First-principles data

According to hybrid DFT (HSE06), orthorhombic Pt$_{2}$AgZn in Pmmm (remark: without LO-TO splitting) has a highest Γ-point phonon frequency of 192 cm-1.
At the DFT (PBEsol) level, trigonal Mg$_{2}$CdO$_{3}$ in P$\bar{3}$m1 shows a low-frequency dielectric constant of 14.2.